First-principles data

formula & space group & case & method & result & experiment \\
\hline
zircon-type LuVO4 & I41/amd & - & DFT (r2SCAN) & lattice constant a 7.016 Å; lattice constant c 6.215 Å; density 6.294 g/cm³; mean distance to the nearest neighbour 1.795 Å; mean distance from Lu to its 8 nearest neighbours 2.325 Å & a = 7.024, c = 6.229 Å (zircon-type, single crystal, 296 K, single-crystal X-ray diffraction), density 6.23 g/cm³ (zircon type) \\
wolframite-type MgMoO4 & P2/c & -1.2% biaxial strain in the (001) plane & DFT (r2SCAN) & lattice constant a 4.634 Å; lattice constant b 5.632 Å; lattice constant c 4.926 Å; density 4.760 g/cm³; mean distance to the nearest neighbour 1.852 Å; shortest distance from O to its first shell of neighbours 1.774 Å & - \\